Computed values

CdPb<sub>4</sub>Te<sub>5</sub> (C2/m, No. 12) by mBJ => calculated smallest direct gap 1.415 eV
ordered Si<sub>0.375</sub>Ge<sub>0.625</sub> (R3m, No. 160) by HSE06 => calculated smallest direct gap 1.343 eV
Ag<sub>2</sub>CaS<sub>2</sub> (P-3m1, No. 164), at 20 GPa by HSE06 => calculated smallest direct gap 2.217 eV, hole mass (harmonic mean over directions) 0.455 m_e, median energy of the optical transitions 6.961 eV
Cd2Al3GaTe8 (C2) by HSE06 => calculated smallest direct gap 2.419 eV, hole mass (harmonic mean over directions) 0.344 m_e